First-principles data

Q: What does r²SCAN give for dissolved In in VN in P-6m2 (rich limits set by the pure elements or spontaneous vacancies, ignoring other compounds) (remark: this method missed its lab check; a structure wasn't relaxed in its final electronic state; this route is in doubt)?
A: The equilibrium activation energy of diffusion by V vacancies, from its most stable site (V-rich) is 6.38 eV, the equilibrium activation energy of diffusion by N vacancies, from its most stable site (V-rich) is 7.85 eV, the equilibrium activation energy of diffusion by V vacancies, from its most stable site (N-rich) is 3.67 eV and the equilibrium activation energy of diffusion by N vacancies, from its most stable site (N-rich) is 15.97 eV.